First-principles data

* 2H delafossite InCuO2, (11-20) face, 6.7 Å thick: DFT (PBE) surface energy per unit area 0.77 J m⁻²
* InAl3As4 in Cm: MACE-MPA-0 (machine-learned potential) volume 24.7 Å³/atom
* rhombohedral ordered Cd0.5Hg0.5S in No. 160, (11-20) face, 8.3 Å thick: HSE06@PBE calculated electronic band gap 1.99 eV
* hexagonal tantalum tungsten nitride (TaW2N3) in No. 187, neutral V_Ta, supercell size: 24 atoms: DFT (PBE) near-Fermi-level density of states (DOS, window half-width ≈ 0.4 eV) 0.316 states/eV per atom